Computed values

Task: estimate the PBE with spin-orbit coupling result for Ga4As3P (space group P-43m) (gap: own, wavelength: 589, thickness: 500).
Answer: optical birefringence at λ = 589 nm with spin-orbit interaction 0.000